Calculated properties

r2SCAN run on W diffusion along the coincidence interface of Ru(0001) with N-terminated wurtzite AlN(000-1), matched at 4:3 surface cells, rotated by 30°, AlN strained by 0.5% and 0.5% (remark: this method missed its lab check; an idealized interface) finished: segregation energy from the energetically most favorable site in bulk ruthenium (negative if exothermic) = -0.46 eV
optB88-vdW//rev-vdW-DF2 run on reaction NH* → H* + N* on Al/Co-terminated CoAl(110) precovered with 6.6 Al(CH3) per nm², supercell area of 0.91 nm² (remark: the same calculation in rev-vdW-DF2 missed its lab check on clean surfaces' barriers; an adsorbed state may be short-lived; the barrier may be too high, as the path starts above the reactants' lowest state; the layer rearranges into a higher form than its reference, and a lower one may exist) finished: reaction barrier measured from the adsorbed reactant = 1.96 eV
ωB97X-D3(BJ) run on prereaction complex for the ligand exchange SnH3Cl(g) + AlH3(g) → SnH4(g) + AlH2Cl(g), S = 0 finished: S − S(separated reactants) at 298 K and 1 bar = -120.0 J/(mol K), sum of Hirshfeld atomic charges Σq over the fragment from reactant 1 = 0.24 e
r2SCAN run on rutile SnO2 [P42/mnm], gallium–nitrogen defect pair (GaSn–NO), charge +4, C1 symmetry, further mode above the host's phonon bands: the highest of 2, largest on an O with 3 Sn as neighbours finished: wave number within the harmonic approximation = 802 1/cm
rev-vdW-DF2 run on N(CH3)2 adsorbed on C-precovered Mo(321) with 7.2 C atoms per nm², supercell area of 1.67 nm² (remark: this method missed its lab check on clean surfaces; the surface itself rearranges; the clean surface's cell may differ in width) finished: coverage-induced change in adsorption energy from the clean surface (positive if weaker) = -0.44 eV
RPBE//rev-vdW-DF2 run on the reaction N2H4* → 2 NH2* on Ru(0001) precovered with 9.8 CO per nm², 1.02 nm² cell (remark: any barrier to entering the layer is left out) finished: transition-state energy relative to the gas-phase reactant = 0.04 eV
r2SCAN on HSE06 geometries run on diamond cubic Si [Fd-3m], gold–indium defect pair (AuSi–InSi), charge 0, spin 1, about C3v symmetry, nucleus: Si with 4 Si at 2.34 to 2.36 Å, 3.93 Å from the atom with the most spin, mean of 6 alike (remark: the ground state is unsure; the isotropic part lacks core polarization) finished: ²⁹Si Fermi contact term = -5.18 MHz, anisotropic HF interaction constant b for ²⁹Si (defined by A∥ = a + 2b) = -1.81 MHz
LAK on r2SCAN geometries run on non-crystalline Ga-Zn oxide of metal composition Ga:Zn = 5:1, O atom (bonded to 3 Ga; 2.63 Å from the defect) at an O vacancy holding one H (charge +1; as H on metal; the missing O was bonded to 3 Ga; nearest metals Ga at 1.7 Å, Ga at 1.8 Å, Ga at 2.6 Å, Ga at 3.3 Å and Ga at 3.4 Å) (remark: such values missed their lab check; a learned potential made the glass; includes a lasting rearrangement of the glass) finished: ¹⁷O quadrupole coupling C_Q (eQV_zz/h) = 5.49 MHz
r2SCAN+rVV10 run on OH-terminated α-cristobalite SiO2(101) with 4.9 single Si-OH groups per nm², band of the O-H stretch of weakly hydrogen-bonded OH bonded to Si (the lower in wavenumber of 2 such; 2 modes per cell) at the reacting site before the step O-H* + MoCl5 → O-MoCl4* + HCl, 1.6 nm² surface cell finished: mean internuclear distance r of the bonds taking part in the stretch = 0.968 Å, longitudinal interatomic force constant (Cartesian IFC) of the bond = 47.1 eV/Å², H···O hydrogen-bond length = 2.30 Å
BEEF-vdW on rev-vdW-DF2 geometries run on unmodified MgO (100) surface, ordered monolayer of the sulfonic acid C12H26O3S (R-SO3H → RSO3* + H*, R = dodecyl, H* on a surface anion) (remark: this kind of calculation missed its lab check) finished: grafting density σ with minimum energy per molecule (σ = 3.25, 3.79 or 4.55) = 3.25 molecules/nm²
HSE06 run on fluorine substituting for oxygen in amorphous indium gallium zinc oxide (In:Ga:Zn = 2:3:1), in place of an O atom that was bonded to two Ga (1.86, 2.06 Å) and two In (2.20, 2.23 Å) (remark: a learned potential made the glass; not checked against measurements; one site in one model; one of its charges may have a lower form; includes a lasting rearrangement of the glass) finished: (+1/−1) thermodynamic transition level below the conduction band edge = -0.47 eV
r2SCAN+rVV10 run on zinc-blende InSb [F-43m], interstitial C (remark: the spin is unsure; a lower state may be missing) finished: number of unpaired electrons per defect of charge 0 = 0.0
r2SCAN on r2SCAN+rVV10 geometries run on amorphous Nb2O5, reaction Nb-O + HBr → Nb-Br + H-O of one molecule with one Nb-O bond, mean over 3 typical bonds (remark: the same calculation in r2SCAN+rVV10 missed its lab check on reaction energies; a learned potential made the glass; the search is unsure in glasses with a metal; many such bonds gave no path; at some sites the attacked bond doesn't fully break) finished: product-state energy with the free molecule plus empty glass as the zero of energy (negative = more stable) = 0.39 eV
rev-vdW-DF2 run on reaction Hf(CH2)(CH3)Cp2* → Hf(CH3)Cp2* + CH2* on Si-terminated HfSi(210) (axes b < c < a) (remark: this method missed its lab check) finished: reaction barrier measured from the adsorbed reactant = 0.93 eV
CCSD(T)//ωB97X-D3(BJ) run on the gas-phase dissociative electron attachment e⁻ + SnMe3(OSiH3) → SnMe2(OSiH3)⁻ + CH3 (remark: not checked against measurements) finished: thermodynamic energy threshold E_thr at 0 K = 0.73 eV
DD-PBE0 on r2SCAN geometries run on additional iridium atom in the amorphous HfAl2O5 matrix, charge q = -1, EF − E_VBM = Eg/2, mean of the per-cell minimum-energy sites (remark: not checked against measurements; a learned potential made the glass; the glass settled further in some cells) finished: solution energy relative to a free Ir atom = -1.90 eV
DD-PBE0 on HSE06 geometries run on HfSiO4 [I41/amd], boron–hydrogen defect pair (B_Si–H_i), charge +1, spin 1/2, about C1 symmetry, nucleus: Si with 4 O at 1.62 to 1.63 Å, 3.2 Å from the atom with the most spin (remark: the isotropic part lacks core polarization) finished: ²⁹Si Fermi contact term = 0.96 MHz, anisotropic HF interaction constant b for ²⁹Si (defined by A∥ = a + 2b) = -0.37 MHz
RPBE//rev-vdW-DF2 run on reaction Ti(N(CH3)2)2Cl2* + H* → Ti(N(CH3)2)Cl2* + HN(CH3)2* on Si/Ti-terminated C54-TiSi2(131) (axes a < b < c) (remark: this method puts whole depositions too far uphill) finished: reaction energy at infinite separation of the adsorbed species = -1.63 eV
rev-vdW-DF2//r2SCAN+rVV10 run on clean InAs (110) facet, neutral Cd atom on In's site, 1.57 nm² supercell (remark: r2SCAN+rVV10 missed its lab check) finished: segregation energy from the 6th layer to the outermost layer, negative when segregation is favoured = 0.00 eV, segregation energy from the sixth atomic layer to the second atomic layer, negative if favourable = 0.01 eV, total-energy difference E_3rd layer − E_6th layer = 0.02 eV, segregation energy from the sixth to the fourth atomic layer, negative if favourable = 0.00 eV
DD-PBE0 on HSE06 geometries run on α-Al2O3 [R-3c], technetium-on-aluminum substitution (TcAl), charge +3, spin 1/2, about C1 symmetry, nucleus: Al with 6 O at 1.84 to 1.95 Å, 3.35 Å from the atom with the most spin finished: ∫(ρ↑ − ρ↓) dV over the atom's Voronoi cell = 0.004 electrons
optB86b-vdW on r2SCAN geometries run on VN [P-6m2], dissolved La, rich limits set by the pure elements or spontaneous vacancies, ignoring other compounds (remark: the same calculation in r2SCAN missed its lab check; this route is in doubt) finished: activation energy for V-vacancy-mediated diffusion at equilibrium under V-rich conditions, referenced to the most stable site = 5.96 eV, equilibrium activation energy for diffusion by the V vacancy mechanism, relative to its most stable site (N-rich limit) = 3.23 eV
RPBE on r2SCAN+rVV10 geometries run on single Mo atom on freestanding 1T-PtS2 monolayer with two S vacancies at nearest sites on opposite faces (remark: not checked against measurements; the empty opening is metastable; assumes that the spin changes freely; leaving the opening costs more; at its deepest site the atom has taken the place of one Pt, which it pushed off; a lower state that displaces an atom of the sheet isn't counted) finished: through-sheet diffusion barrier from the deepest site = 1.50 eV
r2SCAN run on MoSi2 [P6222], C40, tension ∥ [2-1-10], all other σij = 0 (remark: treated as a metal, though r2SCAN gives it a small gap) finished: bond length d of the most stretched Si–Si pair at a tensile strain of 12.5% = 2.957 Å, bond length d of the most stretched Si–Si pair at a tensile strain of 15% = 3.021 Å, bond length d of the most stretched Si–Si pair at a tensile strain of 17.5% = 3.079 Å, bond length d of the most stretched Si–Si pair at a tensile strain of 20% = 3.144 Å, bond length d of the most stretched Si–Si pair at a tensile strain of 22.5% = 3.197 Å
r2SCAN+rVV10 run on one Bi adatom at the triangular-microfaceted B step of the Ag(111) surface (remark: this method missed its lab check on metal adatoms) finished: atomic adsorption energy at the ascending step edge, relative to the free atom (negative if bound) = -3.230 eV